DFT results

- Cs2ZrI5Br [I4mm]: r2SCAN+rVV10 ΔH_f -1.54 eV per atom
- Ba8PtAg2In [P2/m]: r2SCAN orbital-resolved DOS at E_F for Ba 5d (eV⁻¹ per Ba atom) 0.90, orbital-resolved DOS at E_F for Pt 5d (eV⁻¹ per Pt atom) 0.051, orbital-resolved DOS at E_F for Ag 4d (eV⁻¹ per Ag atom) 0.014, orbital-resolved DOS at E_F for In 5s (eV⁻¹ per In atom) 0.070, orbital-resolved DOS at E_F for In 5p (eV⁻¹ per In atom) 1.38
- La2MgPt3Ga4 [P-4m2]: r2SCAN bulk elastic modulus 108 GPa
- Rb2NaTlF6 [Fm-3m]: HSE06 computed minimum direct energy gap 5.69 eV, computed band-gap energy (incl. SOC) 5.67 eV, computed direct band gap with SOC 5.67 eV
- YTeAt [Pmmn]: r2SCAN+SOC valence-band spin splitting 0.00 meV, k-linear spin-splitting coefficient of the valence band 0.00 eV Å, spin splitting of the conduction band 0.00 meV, conduction-band spin-splitting coefficient α 0.00 eV Å
- C2H18CdN2O12S2 [P-1]: HSE06 computed bandgap 6.71 eV
- Zr2MoO6 [P-1]: r2SCAN+U magnetic moment 0.22 Bohr magnetons per atom
- NaAlUO5 [C2/c]: r2SCAN shifted to the HSE06 gap+SOC RI (long-wavelength limit) 1.88, ε_inf 3.52, index of refraction at 589 nm 1.92, long-wavelength Δn 0.053, birefringence at 589 nm 0.066, Abbe number 24